Calculated properties

Q: What does DFT-HSE06 give for a regular Si-Si bond with added NH near the interface of Si4O5N2 on Si(001) (0.1 Å into the amorphous Si4O5N2 from interface 2) (remark: one site in one model; a lower state of another sort isn't counted; a lower structure may be missing; the passivant doesn't stay bonded at the defect; the defect moves or rebonds away from this site; not checked against measurements)?
A: The ΔE of passivation with N$_{2}$ and H$_{2}$ molecular references at E$_{F}$ = E$_{midgap}$(Si), negative = exothermic is -1.23 eV and the passivation energy E$_{pass}$ (NH$_{3}$ in, H$_{2}$ out, negative = exothermic) at midgap Fermi level of Si is -0.12 eV.

Task: estimate the HISS result for a near-interface Ga dangling bond (3 × N back bonds) with NH$_{2}$ added, Si$_{3}$N$_{4}$ on polar GaN faces (0.6 Å into the GaN from interface 1, the Ga face, (0001), of GaN against Si3N4) (remark: one site in one model; the site was built around H, so may be tight; a lower structure may be missing; its depth differs with its charge; not checked against measurements).
Answer: passivation energy relative to molecular N$_{2}$ and H$_{2}$, E$_{F}$ at GaN mid-gap, negative when exothermic -0.59 eV and passivation reaction energy (negative if exothermic) from NH$_{3}$, releasing 1/2 H$_{2}$, Fermi level at mid-gap of GaN 0.63 eV

Q: What does DFT-r2SCAN give for an O vacancy with added NH near the interface of Al2O3 on Al0.25Ga0.75N(0001) (0.8 Å into the amorphous Al2O3 from interface 1, the Ga face, (0001), of Al0.25Ga0.75N against Al2O3) (remark: one site in one model; a nearby site is lower; a lower state of another sort isn't counted; a lower structure may be missing; not checked against measurements)?
A: The passivation energy relative to molecular N$_{2}$ and H$_{2}$, E$_{F}$ at Al$_{0.25}$Ga$_{0.75}$N mid-gap, negative when exothermic is -1.93 eV and the passivation reaction energy (negative if exothermic) from NH3, releasing H2 (Fermi level at mid-gap of Al0.25Ga0.75N) is -0.94 eV.